Q: What does r²SCAN+rVV10 give for the (331) face of fluorite-type lanthanum dihydride (Fm-3m)?
A: The γ_surf is 1.0 J/m2.

Task: estimate the r2SCAN result for Pt4PbAs4P2 (Cc).
Answer: net spin moment 0.0 μB per atom

Q: What does PBEsol give for InP(110) surface structure no. 690907 (atoms added: 2 O and 4 H, atoms removed: 1 P)?
A: The energy relative to the initial configuration is -2.52 eV.

Task: estimate the r2SCAN result for LaFeSi (P4/nmm).
Answer: maximum magnetic moment on an individual atom 2.42 Bohr magnetons, net magnetization 0.00 T, absolute value of the spin polarization at EF 0.0 % and lowest energy among non-FM spin configurations, referenced to FM -152 meV per magnetic atom

Q: What does HSE06 defect energies in mass action give for 4H-SiC, doped with 10^17.9 cm⁻³ Al, grown at 1750 °C with anion share 0.8?
A: The decimal logarithm of the hole number density per cubic centimetre is 16.98, the base-10 logarithm of the compensating charge per cubic centimeter is 12.47, the base-10 logarithm of the equilibrium solubility in cm⁻³ is 19.69 and the supersaturation expressed as a chemical potential difference is -1.31 eV.

Task: estimate the r2SCAN result for TlNbF6 (R-3).
Answer: formation energy -3.1 eV atom⁻¹

Task: estimate the r²SCAN+U result for Bi2Co2Ga2O9 (Pbam).
Answer: calculated Eg^dir 2.07 eV

Q: What does r²SCAN+rVV10 give for MgInCl3 (R-3)?
A: The mean atomic volume is 27 Å³ per atom.